Calculated properties

C30H14F10 in P-1, no. 2 by r2SCAN+rVV10 => CBM effective mass 0.65 m₀
Ba2InIrO6 in C2/m, no. 12 by r2SCAN => CBM effective mass 3.90 m₀
Rb3Ac3NpS8 in R-3m by r2SCAN+rVV10 => CBM effective mass 4.80 m₀
K3Sr2MoO6 in C2/m by r2SCAN+U => CBM effective mass 7.10 m₀